Simulation summary

Ti₂NbAuN [P4/mmm] by DFT-r2SCAN => total DOS at the Fermi energy calculated with SOC 0.50 per eV per atom
Hf₅O₂N₅ [Cm] by DFT-r2SCAN => total DOS at the Fermi energy calculated with SOC 0.08 per eV per atom, cohesive energy with SOC 7.28 eV per atom
SrPt₂Sb₂ [C2/m] by DFT-r2SCAN => total DOS at the Fermi energy calculated with SOC 0.41 per eV per atom
Pt₉Cu₂Ag [P4/mmm] by DFT-r2SCAN => total DOS at the Fermi energy calculated with SOC 0.82 per eV per atom
CaIrSb₂ [P4/nmm] by DFT-r2SCAN => total DOS at the Fermi energy calculated with SOC 0.40 per eV per atom
Ag₈Au₄Bi [Pmm2] by DFT-r2SCAN => total DOS at the Fermi energy calculated with SOC 0.28 per eV per atom
La₅PtTe₄ [I4/mmm] by r²SCAN+rVV10 => total DOS at the Fermi energy calculated with SOC 0.70 per eV per atom
Mg₅Ag₄Bi [P4/mmm] by DFT-r2SCAN => total DOS at the Fermi energy calculated with SOC 0.28 per eV per atom
Ba6Sr2RhPt [Fm-3m] by DFT-r2SCAN => total DOS at the Fermi energy calculated with SOC 0.93 per eV per atom
Sc₂Ir₁₂B₇ [P6̄] by DFT-r2SCAN => total DOS at the Fermi energy calculated with SOC 0.36 per eV per atom, cohesive energy with SOC 6.53 eV per atom
Mg₅Sn₆ [Immm] by DFT-r2SCAN => total DOS at the Fermi energy calculated with SOC 0.39 per eV per atom
CuAu₃Zn₆ [P2₁/m] by DFT-r2SCAN => total DOS at the Fermi energy calculated with SOC 0.24 per eV per atom
AgAu₂Zn₆ [C2/m] by DFT-r2SCAN => total DOS at the Fermi energy calculated with SOC 0.23 per eV per atom
Ba₂Ag₃Te₄ [Cmce] by r²SCAN+rVV10 => total DOS at the Fermi energy calculated with SOC 0.07 per eV per atom
TlNi2S2 [I4/mmm] by DFT-r2SCAN => total DOS at the Fermi energy calculated with SOC 0.67 per eV per atom
MgPd₆Sb₂ [C2/m] by DFT-r2SCAN => total DOS at the Fermi energy calculated with SOC 0.39 per eV per atom
Sr₂PtRuO₆ [C2/m] by DFT-r2SCAN => total DOS at the Fermi energy calculated with SOC 0.17 per eV per atom
LaPtBN [P4/nmm] by DFT-r2SCAN => total DOS at the Fermi energy calculated with SOC 0.29 per eV per atom, cohesive energy with SOC 6.24 eV per atom
Ag3ThI2Br6 [C2/m] by r²SCAN+rVV10 => total DOS at the Fermi energy calculated with SOC 0.58 per eV per atom
BaIr₂Al₅ [Immm] by DFT-r2SCAN => total DOS at the Fermi energy calculated with SOC 0.41 per eV per atom
Ta₂TeSe₈ [I422] by r²SCAN+rVV10 => total DOS at the Fermi energy calculated with SOC 0.09 per eV per atom
BaPdPtSb₂ [I4/mmm] by r²SCAN+rVV10 => total DOS at the Fermi energy calculated with SOC 0.36 per eV per atom
YScTe₂ [R3̄m] by r²SCAN+rVV10 => total DOS at the Fermi energy calculated with SOC 0.66 per eV per atom
Hf₃Pt₁₂Au [P4/mmm] by DFT-r2SCAN => total DOS at the Fermi energy calculated with SOC 0.49 per eV per atom
Pd₃Pt [Pmm2] by DFT-r2SCAN => total DOS at the Fermi energy calculated with SOC 1.59 per eV per atom
TaNb₆Ni₆ [R3̄m] by DFT-r2SCAN => total DOS at the Fermi energy calculated with SOC 0.90 per eV per atom, cohesive energy with SOC 5.84 eV per atom
Y₂PdSn [P2₁/m] by DFT-r2SCAN => total DOS at the Fermi energy calculated with SOC 0.24 per eV per atom
Ca2Pt7ZnP3 [I-4m2] by DFT-r2SCAN => total DOS at the Fermi energy calculated with SOC 0.28 per eV per atom, cohesive energy with SOC 4.89 eV per atom
Y₂ZrIr₂In₃ [Amm2] by DFT-r2SCAN => total DOS at the Fermi energy calculated with SOC 0.54 per eV per atom
HfZr₂Pd₄Sb₄ [Pm] by DFT-r2SCAN => total DOS at the Fermi energy calculated with SOC 0.18 per eV per atom
Ag₂GeTe₄ [I4̄2m] by r²SCAN+rVV10 => total DOS at the Fermi energy calculated with SOC 0.60 per eV per atom
Ta2Zn3Al [P63/mmc] by DFT-r2SCAN => total DOS at the Fermi energy calculated with SOC 0.41 per eV per atom, cohesive energy with SOC 4.10 eV per atom